Q: What does DFT (LDA) give for Hg_In (site 3 of 4) in ordered InSe0.75S0.25 (space group P3m1, No. 156) (1 of 16 replaced) (remark: doubtful: the moment doesn't fit the electron count, so bands are partly filled on this k-mesh)?
A: The net spin moment of the cell is 0.555 μB and the largest spin moment on one atom is 0.033 μB.